compound	case	theory	remark	result
CHCHCHCHCH* dissociation to CHCHCHCHC* + H* at the (0001) surface of cobalt	-	RPBE//rev-vdW-DF2	not checked against measurements	reaction energy (each species adsorbed separately) -0.18 eV
amorphous Al2O3 with 7.2 OH per nm²	reaction O-[C4H12NSi]* + MoO2Br2 → O-MoOBr2(O[C4H12NSi])* at a full inhibitor layer of bis(dimethylamino)dimethylsilane (bound by SiMe2(NMe2)2 + H* → SiC4H12N* + C2H7N; 1.8 per nm²), less one molecule per cell,, 1.11 nm² cell	optB88-vdW//r2SCAN+rVV10	not checked against measurements; one patch of a glass that a learned potential made; other bonds change too; the slab has a lower form	reaction energy (from the separated reactants to the adsorbed products) -1.02 eV
bare W(110) slab	reaction Hf(NMe2)4 → Hf(NMe2)3* + NMe2* (Hf(NMe2)4 = tetrakis(dimethylamido)hafnium) at a full inhibitor layer of pyridine (bound by pyridine → C5H4N* + ½ H2; 4.7 per nm²), 1.48 nm² supercell	r2SCAN+rVV10	not checked against measurements; the inhibitors move aside, over an unknown barrier	reaction energy (from the separated reactants to the adsorbed products) 1.28 eV
OH-terminated α-cristobalite SiO2(101), 4.9 single SiOH/nm²	reaction O-H* + B2H6 → O-B2H5* + H2 (first ligand exchange), 1.63 nm² surface cell	ωB97M-V//r2SCAN+rVV10 with a CCSD(T) cluster correction	not checked against measurements; other bonds change too	reaction energy (from the separated reactants to the separated products) -0.09 eV; reaction energy (from the separated reactants to the adsorbed products, before desorption) 0.02 eV; desorption energy of the gaseous product -0.11 eV